Simulation summary

Q: What does r²SCAN+rVV10 give for ScOCl (Pmmn)?
A: The B0 is 40 GPa.